First-principles data

At the r²SCAN level, LaCrO5H (P21/c, #14) shows a shortest O–H bond length of 0.97 angstrom, a shortest Cr–O bond length of 1.61 angstrom and a shortest La–O bond length of 2.45 angstrom.

According to r²SCAN with spin–orbit coupling, hole transport in Ni3K2S4 (Fddd, #70) (remark: The undoped crystal's own electrons and holes change the coefficient by 10 μV/K or more up to 10¹⁸ per cm³ at 600 K and up to 10¹⁹ at 900 K, and the second set's often at heavier doping and lower temperature too. Those values, of which some even have their sign reversed, hang on the gap, and on giving electrons and holes the same relaxation time. r2SCAN usually makes a gap too narrow. HSE06 gives these bands a gap of 2.20 eV) has a (PF/τ)_max (300 K) of 13 ×10¹⁰ W/(m K² s), a (PF/τ)_max (600 K) of 14 ×10¹⁰ W/(m K² s) and a (PF/τ)_max (900 K) of 13 ×10¹⁰ W/(m K² s).

At the HSE06 with spin–orbit coupling level, CB electrons in SrSb2O4 (C2/m, #12) shows a (PF/τ)_max (300 K) of 10 ×10¹⁰ W/(m K² s), a (PF/τ)_max (600 K) of 30 ×10¹⁰ W/(m K² s) and a (PF/τ)_max (900 K) of 47 ×10¹⁰ W/(m K² s).

At the r²SCAN with spin–orbit coupling level, CB electrons in C14H6AgN7O3 (Cm, #8) (remark: The undoped crystal's own electrons and holes change the coefficient by 10 μV/K or more up to 10¹⁸ per cm³ at 900 K, and the second set's often at heavier doping and lower temperature too. Those values hang on the gap, and on giving electrons and holes the same relaxation time. r2SCAN usually makes a gap too narrow. HSE06 gives these bands a gap of 2.79 eV) shows a Seebeck coefficient S at T = 600 K and doping concentration 1e+18 cm⁻³ of -763 uV/K, a Seebeck coefficient S at T = 600 K and doping concentration 1e+19 cm⁻³ of -564 uV/K, a Seebeck coefficient S at T = 600 K and doping concentration 1e+20 cm⁻³ of -366 uV/K and a Seebeck coefficient S at T = 600 K and doping concentration 1e+21 cm⁻³ of -165 uV/K.

According to r²SCAN+U, InFeTeO6 (P42nm, #102) (for T = 300 K) has an upper cut-off frequency enclosing 50% of the integrated spectral thermal conductivity κ(ω) for 100 nm grains of 100 1/cm and an upper cut-off frequency enclosing 90% of the integrated spectral thermal conductivity κ(ω) for 100 nm grains of 217 1/cm.

According to r²SCAN, Sm(HCO2)3 (R3m, #160) (remark: without LO-TO splitting) has an ω_max(Γ) of 3052 1/cm.

At the r²SCAN with spin–orbit coupling level, CB electrons in Ca5As3O12F (P-1, #2) shows a (PF/τ)_max (300 K) of 2.9 ×10¹⁰ W/(m K² s), a (PF/τ)_max (600 K) of 7.9 ×10¹⁰ W/(m K² s) and a (PF/τ)_max (900 K) of 14 ×10¹⁰ W/(m K² s).

At the r²SCAN with spin–orbit coupling level, hole transport in Ag2Si2O5 (Pbcn, #60) shows a Seebeck coefficient S at T = 300 K and doping concentration 1e+18 cm⁻³ of 708 uV/K, a Seebeck coefficient S at T = 300 K and doping concentration 1e+19 cm⁻³ of 510 uV/K, a Seebeck coefficient S at T = 300 K and doping concentration 1e+20 cm⁻³ of 315 uV/K and a Seebeck coefficient S at T = 300 K and doping concentration 1e+21 cm⁻³ of 139 uV/K.